Calculated properties

r2SCAN gives the (211) facet of barium beryllium hydride BaBeH$_{4}$ [Pnma] a surface energy of 0.52 J/m2. r²SCAN+rVV10 predicts that the (102) facet of dysprosium aluminum carbide DyAl$_{3}$C$_{3}$ [Pnma] has a surface energy of 2.18 J/m2. r2SCAN gives the α-sodium metaaluminate(10$\bar{1}$4) surface [R$\bar{3}$m] a surface energy of 0.86 J/m2. r2SCAN predicts that the Ba$_{2}$Ag$_{2}$ZnO$_{2}$Se$_{2}$(511) surface [Cmce] has a surface energy of 0.53 J/m2. r2SCAN predicts that the monoclinic aluminium niobate(010) surface has a surface energy of 1.05 J/m2. r2SCAN predicts that the (114) surface of ZrAl2Ge [I4/mmm] has a surface energy of 0.87 J/m2. r2SCAN gives the intermetallic Sc$_{2}$HfTaRu$_{4}$(10$\bar{1}$0) surface [R$\bar{3}$m] a surface energy of 2.72 J/m2. r2SCAN predicts that the (103) surface of Pd7GaAs2 [I4/mmm] has a surface energy of 1.13 J/m2. r2SCAN predicts that the (103) surface of TiW3 [Immm] has a surface energy of 3.42 J/m2. r²SCAN+rVV10 gives the (110) facet of thallium indium selenide (TlInSe$_{2}$) [C2/c] (remark: perhaps lowered by a distortion) a surface energy of 0.38 J/m2. r2SCAN gives the (031) surface of YZn2 [Imma] (remark: perhaps lowered by a distortion) a surface energy of 1.33 J/m2. r²SCAN+rVV10 predicts that the (60-1) surface of PaOI3 [C2/m] has a surface energy of 0.13 J/m2.